Cu8Sn3 (C2/m)
functional: LDA
density of states within about 0.4 eV of the Fermi energy: 0.300 states/eV per atom